At the r²SCAN level, NaAlGe2P4 (space group I-4) shows a D_calc of 3.04 g/cm^3, a formation energy ΔEcp relative to the most competing phases of 170 meV atom⁻¹ and an atomization energy per atom of 3.45 eV/atom. According to r²SCAN, ThPaO4 (space group Fd-3m) has a D_calc of 10.28 g/cm^3, a formation energy ΔEcp relative to the most competing phases of 10 meV atom⁻¹ and an atomization energy per atom of 7.95 eV/atom. At the r²SCAN level, Zr8Si8Sb3AsTe4 (space group Cmm2) shows a D_calc of 6.45 g/cm^3, a formation energy ΔEcp relative to the most competing phases of 47 meV atom⁻¹, an atomization energy per atom of 5.03 eV/atom and a density of states at the Fermi level of 0.28 per eV per atom. According to r²SCAN, Lu2Si3O3N4 (space group P-421m) has a D_calc of 6.49 g/cm^3, a formation energy ΔEcp relative to the most competing phases of 67 meV atom⁻¹ and an atomization energy per atom of 6.46 eV/atom. At the r²SCAN+rVV10 level, ZnIn4Al2SiP8 (space group P2) shows a D_calc of 3.98 g/cm^3, a formation energy ΔEcp relative to the most competing phases of 24 meV atom⁻¹ and an atomization energy per atom of 3.75 eV/atom. At the r²SCAN+rVV10 level, Nb5Pb2Te2 (space group Cmmm) shows a D_calc of 9.38 g/cm^3, a formation energy ΔEcp relative to the most competing phases of 108 meV atom⁻¹, an atomization energy per atom of 5.14 eV/atom and a density of states at the Fermi level of 0.58 per eV per atom. According to r²SCAN+U, Ca2Mo3O8 (space group P-1) has a D_calc of 4.72 g/cm^3 and a formation energy ΔEcp relative to the most competing phases of 46 meV atom⁻¹. At the r²SCAN level, K3MoO5 (space group I4/mmm) shows a D_calc of 2.72 g/cm^3 and an atomization energy per atom of 4.52 eV/atom. According to r²SCAN, TiVRe10N6 (space group P3m1) has a D_calc of 16.78 g/cm^3, a formation energy ΔEcp relative to the most competing phases of 21 meV atom⁻¹, an atomization energy per atom of 6.74 eV/atom and a density of states at the Fermi level of 0.30 per eV per atom. According to r²SCAN, KHf5Ta2N8 (space group P-6m2) has a D_calc of 12.11 g/cm^3, an atomization energy per atom of 7.02 eV/atom and a density of states at the Fermi level of 0.204 per eV per atom. According to r²SCAN, Zr2CO (space group P63/mmc) has a D_calc of 6.88 g/cm^3, a formation energy ΔEcp relative to the most competing phases of 104 meV atom⁻¹, an atomization energy per atom of 7.35 eV/atom and a density of states at the Fermi level of 0.24 per eV per atom. At the r²SCAN+rVV10 level, Ca2Sn (space group P-62m) shows a D_calc of 3.45 g/cm^3, a formation energy ΔEcp relative to the most competing phases of 32 meV atom⁻¹ and an atomization energy per atom of 3.37 eV/atom. In experiments on Ca2Sn (Pnma), the density is 3.47 g/cm³ (single crystal, 273 K). According to r²SCAN, MgIrSn (space group F-43m) has a D_calc of 9.18 g/cm^3, a formation energy ΔEcp relative to the most competing phases of 11 meV atom⁻¹, an atomization energy per atom of 4.43 eV/atom and a density of states at the Fermi level of 0.49 per eV per atom. At the r²SCAN level, NiSn4 (space group I41/amd) shows a D_calc of 7.49 g/cm^3, an atomization energy per atom of 3.52 eV/atom and a density of states at the Fermi level of 0.413 per eV per atom. At the r²SCAN level, Cu56Au12Si9 (space group R-3) shows a D_calc of 10.59 g/cm^3, a formation energy ΔEcp relative to the most competing phases of 54 meV atom⁻¹, an atomization energy per atom of 3.92 eV/atom and a density of states at the Fermi level of 0.28 per eV per atom. According to r²SCAN, InAs has a D_calc of 5.53 g/cm^3, a formation energy ΔEcp relative to the most competing phases of -309 meV atom⁻¹ and an atomization energy per atom of 3.02 eV/atom. In the lab, it shows a density of 5.667 g/cm³ (cubic, 300 K) and a cohesive energy of 3.13 eV per atom (zincblende). At the r²SCAN+rVV10 level, ZnI2 (space group Fdd2) shows a D_calc of 4.32 g/cm^3, a formation energy ΔEcp relative to the most competing phases of 18 meV atom⁻¹ and an atomization energy per atom of 2.18 eV/atom. Measurements on ZnI2 (I41/acd) find a cohesive energy of 1.83 eV per atom. Measurements on ZnI2 (phase not stated) find a density of 4.74 g/cm³ (hexagonal). According to r²SCAN, ZrPt7 (space group Fm-3m) has a D_calc of 19.12 g/cm^3, a formation energy ΔEcp relative to the most competing phases of 81 meV atom⁻¹, an atomization energy per atom of 6.20 eV/atom and a density of states at the Fermi level of 1.04 per eV per atom. At the r²SCAN level, Ti24Ge5N21 (space group R3m) shows a D_calc of 5.59 g/cm^3, a formation energy ΔEcp relative to the most competing phases of 31 meV atom⁻¹, an atomization energy per atom of 6.33 eV/atom and a density of states at the Fermi level of 0.41 per eV per atom. According to r²SCAN, Li4(C2)(CN2) (space group P4/mmm) has a D_calc of 1.39 g/cm^3, a formation energy ΔEcp relative to the most competing phases of 47 meV atom⁻¹ and an atomization energy per atom of 4.72 eV/atom. At the HSE06 level, AuGa24B7N32 (space group P1) shows a D_calc of 5.90 g/cm^3. At the r²SCAN level, Ta4SbS (space group Pmma) shows a D_calc of 11.80 g/cm^3, a formation energy ΔEcp relative to the most competing phases of 51 meV atom⁻¹, an atomization energy per atom of 6.64 eV/atom and a density of states at the Fermi level of 0.41 per eV per atom. At the r²SCAN level, Ir2TlAs2 (space group I4/mmm) shows a D_calc of 11.35 g/cm^3, an atomization energy per atom of 4.66 eV/atom and a density of states at the Fermi level of 0.197 per eV per atom. At the r²SCAN level, SrAuO2 (space group C2/m) shows a D_calc of 8.31 g/cm^3, a formation energy ΔEcp relative to the most competing phases of 47 meV atom⁻¹ and an atomization energy per atom of 4.39 eV/atom.